With r2SCAN+rVV10, we obtain for La₂SnTe (R3̄m) (elements: metals) an E_form of the lowest-energy stoichiometric antisite pair of 0.11 eV.
With r2SCAN, we obtain for Zn₂SnGeN₄ (Pmn2₁) an E_form of the lowest-energy stoichiometric antisite pair of 0.42 eV.
With r2SCAN+rVV10, we obtain for Ca₂MgSb₂ (Pnma) an E_form of the lowest-energy stoichiometric antisite pair of 1.11 eV.
Calculations on Cu10Sb3 (P63/m) with r2SCAN yield an E_form of the lowest-energy stoichiometric antisite pair of 0.96 eV.
Calculations on Tb₂PbTe (R3̄m) (elements: metals) with r2SCAN yield an E_form of the lowest-energy stoichiometric antisite pair of 0.08 eV.
Calculations on columbite-type MgNb₂O₆ with r2SCAN yield an E_form of the lowest-energy stoichiometric antisite pair of 1.36 eV.
Calculations on ordered Cu₂Te₀.₅Se₂.₅ (Pmmn) with r2SCAN yield an E_form of the lowest-energy stoichiometric antisite pair of 0.43 eV.
Calculations on Si₂Te (Cmcm) with r2SCAN yield an E_form of the lowest-energy stoichiometric antisite pair of 2.55 eV.
Calculations on LaYNi10 (Pmmm) with r2SCAN yield an E_form of the lowest-energy stoichiometric antisite pair of 0.02 eV.
With r2SCAN, we obtain for Sr₃Ga₂As₄ (C2/c) an E_form of the lowest-energy stoichiometric antisite pair of 3.03 eV.
Calculations on ErIrSn (P6̄2m) with r2SCAN yield an E_form of the lowest-energy stoichiometric antisite pair of 2.01 eV.
With r2SCAN+rVV10, we obtain for Ho₅BiTe₅ (C2/m) an E_form of the lowest-energy stoichiometric antisite pair of 0.31 eV.
Calculations on Pb₂GeTeSe₂ (P3m1) with r2SCAN+rVV10 yield an E_form of the lowest-energy stoichiometric antisite pair of 0.11 eV.
With r2SCAN+rVV10, we obtain for hexagonal LiZnSb (P6₃mc) (remark: another defect is cheaper) an E_form of the lowest-energy stoichiometric antisite pair of 1.29 eV.
Calculations on Ga₆Si₅ (R3̄c) (elements: metals) with r2SCAN yield an E_form of the lowest-energy stoichiometric antisite pair of 0.22 eV.
Calculations on Fe₂RhPt₄Cu (P4mm) with r2SCAN yield an E_form of the lowest-energy stoichiometric antisite pair of -0.55 eV.
Calculations on Y₁₂Co₆Si (Im3̄) with r2SCAN (remark: another defect is cheaper) yield an E_form of the lowest-energy stoichiometric antisite pair of 1.36 eV.
Calculations on La₃Mg₇In₄ (C2/m) with r2SCAN yield an E_form of the lowest-energy stoichiometric antisite pair of 0.53 eV.
Calculations on BaYCuSe3 (Cmcm) with r2SCAN yield an E_form of the lowest-energy stoichiometric antisite pair of 2.40 eV.
Calculations on LaAg (Pnma) with r2SCAN yield an E_form of the lowest-energy stoichiometric antisite pair of 1.61 eV.
With r2SCAN, we obtain for Y₅Zn₂ (C2/c) (remark: another defect is cheaper) an E_form of the lowest-energy stoichiometric antisite pair of 1.66 eV.
With r2SCAN+rVV10, we obtain for Y₇Cu₃Te₁₂ (P1) (remark: another defect is cheaper) an E_form of the lowest-energy stoichiometric antisite pair of 1.06 eV.
Calculations on Fe₂VSe₄ (C2/m) with r2SCAN yield an E_form of the lowest-energy stoichiometric antisite pair of 0.08 eV.
With r2SCAN, we obtain for fluorite-type PtAl2 (Fm-3m) an E_form of the lowest-energy stoichiometric antisite pair of 3.32 eV.
With r2SCAN+rVV10, we obtain for MnNi3Ge2 (P63/mmc) an E_form of the lowest-energy stoichiometric antisite pair of 0.64 eV.
Calculations on Sc₃SbS (C2/c) with r2SCAN yield an E_form of the lowest-energy stoichiometric antisite pair of 1.90 eV.
Calculations on tetragonal Cu₃AsS₄ with r2SCAN yield an E_form of the lowest-energy stoichiometric antisite pair of 1.66 eV.
Calculations on CuNb₃O₈ (P2₁/c) with r2SCAN yield an E_form of the lowest-energy stoichiometric antisite pair of 1.08 eV.
With r2SCAN, we obtain for UIrGa₅ (P4/mmm) an E_form of the lowest-energy stoichiometric antisite pair of 2.32 eV.
With r2SCAN, we obtain for CdZn2Te3 (Cc) an E_form of the lowest-energy stoichiometric antisite pair of 0.03 eV.
Calculations on Y₂Te₅ (Cmcm) (elements: metals) with PBEsol yield an E_form of the lowest-energy stoichiometric antisite pair of 1.55 eV.
Calculations on Cr₃Ge (Pm3̄n) with r2SCAN yield an E_form of the lowest-energy stoichiometric antisite pair of 2.03 eV.